Simulation summary

Ba2TiRuO6 (I4/mmm), La substituting for Ba, 1 in 6 / HSE / density of states within about 0.4 eV of the Fermi level 0.009 states/eV per atom / net spin moment of the cell 5 μB / largest spin moment on one atom 1.217 μB
Ga4NiPt3La2 (#115), neutral nickel on the platinum site (4-fold site), 30-atom cell / r2SCAN+rVV10 / density of states within about 0.4 eV of the Fermi level 0.658 states/eV per atom
NiPdScMg (#216), neutral magnesium monovacancy, 32-atom cell, from the pure elements / r2SCAN+rVV10 / formation energy 2.37 eV
Ga3N2As (#186) / GAM / computed gap between filled and empty levels 0.000 eV
Cu3AsSe4 (#121), niobium dopant on a copper site (site 2 of 2), 1 in 15 / BEEF-vdW (remark: doubtful: it includes the strain energy of another functional's geometry) / substitution energy -0.97 eV
Sn2AgLa2 (#127), (100) face, 7.6 Å film / rMS-RPBEl / density of states within about 0.2 eV of the Fermi level 0.730 states/eV per atom
Co5Fe (#123) / GGA-PBEsol / lattice constant a 2.455 Å / lattice constant c 10.51 Å / density 9.190 g/cm³ / mean distance to the nearest neighbour 2.438 Å / shortest distance between two atoms 2.430 Å
Ag4Sn2Se5 (R-3m), (10-11) surface, 3.6 Å film / r2SCAN+D3(BJ)-ATM / work function 5.55 eV
Al2YLa (#123), (110) face, 15.5 Å film / HSE / density of states within about 0.2 eV of the Fermi level 0.334 states/eV per atom
SnSb2Te4 (R-3m), I substituting for Te (3-fold site), 1 in 16 / r²SCAN / computed widest gap near the Fermi level 0.490 eV / computed gap between filled and empty levels 0.000 eV
stannite copper cadmium germanium selenide (#121), ruthenium dopant on a copper site, 6.25% Ru / r2SCAN0 (remark: doubtful) / computed widest gap near the Fermi level 0.707 eV [experimental value: undoped Cu2CdGeSe4 (α, stannite type, I-42m): band gap = 1.2 eV]
ZnAg4La (#216), lithium dopant on a silver site, 1 in 16 / r2SCAN+rVV10 / substitution energy -0.28 eV
Sn4AuNi2 (#166), (11-20) face, 10.5 Å film / HSE / work function 4.54 eV
Al8Ti (#139), (100) face, 8.6 Å film / r²SCAN / surface energy 1.05 J/m²
Ba4NaB3N6 (#229) / DD-r2SCANH / computed widest gap near the Fermi level 4.138 eV / computed gap between filled and empty levels 4.138 eV
MgZnSSe (Cm), P substituting for Se (next to 4 Zn), 11.1% P / GGA-PBEsol (remark: doubtful) / net spin moment of the cell 0.000 μB / largest spin moment on one atom 0.000 μB